Task: estimate the HLE17 result for cadmium lanthanum lead oxide (CdLa₂PbO₆) (R3, rhombohedral).
Answer: calculated band gap E_g 2.09 eV

Task: estimate the DFT (PBEsol) result for Sc₂Ru₄BCSi₂ (Amm2, orthorhombic) (at the lattice parameters of Sc₂Co₄BCSi₂).
Answer: calculated band gap E_g 0.00 eV

Task: estimate the DFT-LDA result for B19 AuCd (Pmma).
Answer: calculated band gap E_g 0.00 eV

Q: What does M06-SX give for Li2CdSnBr6 (R3) (+1.5% biaxial strain in the (10-10) plane)?
A: The calculated band gap E_g is 3.60 eV.

Task: estimate the hybrid DFT (HSE06) result for the Y-Zn-Al-Ga compound Y₂Zn₄AlGa₃ (C222, orthorhombic).
Answer: calculated band gap E_g 0.00 eV

Q: What does DFT (PBEsol) give for YCuOTe (P4/nmm, tetragonal) (at the lattice parameters of LaCuOTe)?
A: The calculated band gap E_g is 1.19 eV.

Q: What does vdW-DF2 give for L12-ordered Ni₃Co?
A: The calculated band gap E_g is 0.00 eV.

Task: estimate the HSEsol result for LiAgF2 (R-3m).
Answer: calculated band gap E_g 3.30 eV

Q: What does GW (G0W0@PBE) give for TaWS₃Te (P3m1, trigonal)?
A: The calculated band gap E_g is 0.00 eV.

Q: What does optB88-vdW give for Ga₄BAs₅ (R3m, rhombohedral)?
A: The calculated band gap E_g is 0.00 eV.

Task: estimate the hybrid DFT (HSE06) result for ordered Hf₀.₂₅Zr₀.₇₅C (Pm3̄m, cubic) (at the lattice parameters of HfNb₃C₄).
Answer: calculated band gap E_g 0.00 eV

Task: estimate the DFT (r2SCAN) result for barium strontium magnesium phosphide (BaSrMgP₂) (Cm, monoclinic).
Answer: calculated band gap E_g 1.41 eV